| Compound | Symmetry | Case | Theory | Remark | Result | experiment |
|---|---|---|---|---|---|---|
| tetragonal Pb2SSe | P4/mmm, No. 123 | - | BLYP | without LO-TO splitting | highest optical phonon frequency at Γ 90 cm^-1 | - |
| hexagonal CsAlSiO4 | P63, No. 173 | - | HSE06@PBE | - | calculated minimum direct band gap 6.512 eV | - |
| tetragonal Sr2HfNbO6 | P4/mmm, No. 123 | under an applied pressure of 6 GPa | r2SCAN+D3(BJ)-ATM | - | cell volume per atom 13.1 Å^3/atom | - |
| monoclinic B2NP | Cm, No. 8 | under biaxial strain of +0.75% in the (001) plane | GFN1-xTB (tight binding) | - | cell volume per atom 9.0 Å^3/atom | - |
| hexagonal InGaS2 | P-6m2, No. 187 | - | DFT (LDA) | - | hole eff. mass (directional harmonic avg.) 0.304 m₀; arithmetic mean of the Voigt and Reuss shear moduli 20.33 GPa; Hill Young's modulus EH 51.48 GPa; elastic stiffness constant C11 99.58 GPa; elastic stiffness constant C12 30.34 GPa | - |
| CdMnCl4 | - | free-standing 2D crystal, in-plane strain: +3.6%, biaxial | DFT (r2SCAN) | - | magnetic moment per atom 0.83 Bohr magnetons per atom | - |
| monoclinic CuNi2O3 | C2/m, No. 12 | - | hybrid DFT (HSE06) | doubtful | magnetic moment per atom 0.00 Bohr magnetons per atom | - |
| monoclinic Ga4P3As | Cm, No. 8 | - | WC | - | calculated energy band gap 1.03 eV | GaP0.75As0.25 (alloy, F-43m): band gap = 2.12 eV (300 K, indirect, single-crystal epitaxial film, optical measurement) |